Simulation summary

PET-OMat-S (machine-learned potential) run on C3 In3 Ti1 (P63/mmc, #194), in the ScIn3C3 lattice finished: second-order elastic constant C44 = 43.72 GPa, Poisson's ratio from the Hill-averaged bulk and shear moduli = 0.376, vL (polycrystal) = 4.307 km s⁻¹, shear sound speed (polycrystalline) = 1.922 km s⁻¹, Debye characteristic temperature from elastic data = 257.5 K
GGA-PBEsol run on kyanite (Al2SiO5) (P-1, #2), -1.5% [010] uniaxial strain finished: CBM effective mass = 0.41 m₀
GGA-PBEsol run on Cu2Ga2Se2TeS (P1) finished: average volume per atom = 21.9 A^3/atom
rev-vdW-DF2 run on Al3 Ga1 N3 Sb1 (P3m1, #156) finished: density of states within about 0.2 eV of the Fermi energy = 0.153 states/eV per atom
r²SCAN+rVV10 run on monoclinic carbon tetrabromide finished: CBM effective mass = 2.62 m₀
r2SCAN meta-GGA run on Ag3 Ga1 Te4 (I-42m, #121) finished: average volume per atom = 30.8 A^3/atom
GGA-PBEsol run on Mn1 Mo1 P2 (P63/mmc, #194) finished: lowest Γ-point phonon frequency excluding acoustic modes (imaginary reported as negative) = 139.1 cm⁻¹
r2SCAN meta-GGA run on Cu1 La1 (P63/mmc, #194) finished: ΔEf = -0.12 eV atom⁻¹